Computed values

C40 tantalum digermanide | MACE-MPA-0 (machine-learned potential) | softest optical mode frequency at q = 0 (negative if unstable): 104.0 cm^-1
Mg$_{3}$VO$_{4}$ (No. 13) | HSE06 hybrid DFT | softest optical mode frequency at q = 0 (negative if unstable): 219.8 cm^-1
Cu$_{3}$Ni$_{3}$Sn$_{2}$ (No. 69) | HISS+SOC (remark: doubtful: it relaxed to a cell whose proportions differ from the given one's by over 8%) | D(E) averaged from about 0.2 eV below to about 0.2 eV above E$_{F}$: 0.322 states/eV per atom
PbRuTeO6 (P312), at 2.5 GPa | HSE06 hybrid DFT | cell volume per atom: 14 Å3/atom